Simulation summary

| Compound | Symmetry | System | Method | Result |
|---|---|---|---|---|
| LiCrVO3 | C2 | transition: Néel | r2SCAN+U fit to orders | Curie-Weiss temperature by the fit to orders -980 K |
| F6 Mo1 W1 | P4/mmm | transition: Néel | r2SCAN+U fit to orders | Curie-Weiss temperature by the fit to orders -404 K; magnon bandwidth by the fit to orders 80 meV; magnon speed by the fit to orders 25.1 km/s |
| Co2 F7 Rb1 | P2/c | transition: Néel | r2SCAN+U fit to orders | Curie-Weiss temperature by the fit to orders -459 K; magnon bandwidth by the fit to orders 57 meV; magnon speed by the fit to orders 19.4 km/s |
| Ni3Se2S | P63/mmc | transition: Néel | r2SCAN fit to orders | Curie-Weiss temperature by the fit to orders -860 K |
| Ba1 F6 Ni2 | Fm$\bar{3}$m | transition: Néel | r2SCAN fit to orders | Curie-Weiss temperature by the fit to orders -484 K; magnon bandwidth by the fit to orders 114 meV; magnon speed by the fit to orders 39.5 km/s |
| strontium nickel molybdate | I4/m | transition: Néel | r2SCAN+U fit to orders | Curie-Weiss temperature by the fit to orders -75 K |
| Mn1 P2 Sr1 | Cmme | transition: Néel | r2SCAN fit to orders | Curie-Weiss temperature by the fit to orders -117 K; magnon bandwidth by the fit to orders 258 meV; magnon speed by the fit to orders 92.4 km/s |
| Cl1 Cr1 Se1 | Pmmn | transition: Curie | r2SCAN+rVV10 fit to orders | Curie-Weiss temperature by the fit to orders 305 K; magnon bandwidth by the fit to orders 80 meV; spin-wave stiffness by the fit to orders 43 meV Å² |
| I4 Lu2 Mn1 O2 | P$\bar{4}$m2 | transition: Néel | r2SCAN+rVV10 fit to orders | Curie-Weiss temperature by the fit to orders -413 K; magnon bandwidth by the fit to orders 39 meV; magnon speed by the fit to orders 15.4 km/s |
| Cl3 Li1 V1 | P6$_3$22 | transition: Néel | r2SCAN+U+rVV10 fit to orders | Curie-Weiss temperature by the fit to orders -608 K; magnon bandwidth by the fit to orders 94 meV; magnon speed by the fit to orders 42.3 km/s |
| RbNiF4 | P4/mbm | - | r2SCAN+U fit to orders | Curie-Weiss temperature by the fit to orders -93 K |
| rubidium manganese bromide | Pm$\bar{3}$m | transition: Néel | r2SCAN fit to orders | Curie-Weiss temperature by the fit to orders -285 K; magnon bandwidth by the fit to orders 22 meV; magnon speed by the fit to orders 9.9 km/s |